Simulation summary

[PBEsol] B2HfMo in Amm2, fixed TaMoB2 cell: calculated energy gap = 0.00 eV
[DD-RSH-CAM] F6Na2Te in P-31m: calculated energy gap = 8.13 eV
[r²SCAN] Ag2GeTe3 in Cm: density of electronic states g(E) within roughly 0.4 eV on either side of the Fermi level = 0.252 states/eV per atom
[HSE06] Al3InSb4 in Pmm2: mass density = 4.625 g/cc, ⟨dNN⟩ = 2.687 Å, a-axis length = 4.427 Å, lattice parameter b = 8.857 Å, c-axis lattice parameter = 6.253 Å, average distance from the Sb site to its 4 nearest neighbors = 2.711 Å